According to AM05, MgLaCuAsP (Cm) (remark: doubtful: it includes the strain energy of another functional's geometry) has an energy of mixing from MgLaCuP2 and MgLaCuAs2 in the P3m1 structure of 4.454 meV/atom.